compound  system  functional  remark  ground-state q_Bader(C) [e]  C Bader charge (core-hole state, incl. hole charge) [e]
α-cristobalite SiO2 (101) with a trimethylsiloxy grafting density of 2.4 nm⁻² and a surface OH density of 2.4 nm⁻²  surface C atom (bonded to 3 H, and to C of the adsorbate; 1.2 Å below the adsorbate-free surface's top heavy atom) beside reacted tBuCOOH (turned into C6H13O2 (with CH3 from the slab, on Si)), coverage 0.61 × 10¹⁴ cm⁻²  r2SCAN on r2SCAN+rVV10 geometries  one of several forms of this termination; other products may be lower  0.01  -1.12